Computed values

At the HSE06 level, Ti on C's site in C (space group Fd-3m) (charge -1, spin 1/2, about D2d symmetry, nucleus: C with 4 C at 1.49 to 1.56 Å, 2.57 Å from the atom with the most spin, mean of 8 alike) shows a principal ¹³C hyperfine value (smallest in size) of 33.5 MHz, a principal ¹³C hyperfine value (middle in size) of 33.8 MHz, a principal ¹³C hyperfine value (largest in size) of 37.9 MHz and a core-polarization part of the isotropic ¹³C hyperfine coupling of -0.24 MHz.
At the HSE06 level, Cl on C's site in 4H-SiC (space group P63mc) (4H polytype, charge 0, spin 1/2, on the hexagonal site of C, about Cs symmetry, nucleus: C with 4 Si at 1.88 to 1.89 Å, 4.38 Å from the atom with the most spin) shows a principal ¹³C hyperfine value (smallest in size) of 20.3 MHz, a principal ¹³C hyperfine value (middle in size) of 20.4 MHz, a principal ¹³C hyperfine value (largest in size) of 25.1 MHz and a core-polarization part of the isotropic ¹³C hyperfine coupling of -1.18 MHz.